At the level of a mean-field microkinetic model on RPBE//rev-vdW-DF2 (worse than guessing on published processes), thermal ALD of W on W(110) from WOCl4, then CH3CH2I, then H2 (doses: 10 Pa for 2 s then 100 Pa for 10 s then 100 Pa for 10 s, with 5 s purges) (remark: this model missed its lab check; etching, with solid WC favoured; that may be false, as this functional puts deposition too far uphill; not yet steady; etching may be this functional's error) shows a net W growth per cycle (400 °C) of -0.24 atoms/nm².